{"formula": "*WO₂Cl → *WO₂ + *Cl on t-WSi₂(112) (tetragonal phase, Si-terminated)", "xc": "rev-vdW-DF2", "remark": "the saddle has no imaginary mode on a rigid slab; the surface itself rearranges", "breaking W-Cl bond distance at the TS [Å]": 2.66, "net Bader charge of the adsorbate at the transition state [e]": -1.93, "ZPE difference between transition state and initial state [eV]": -0.01}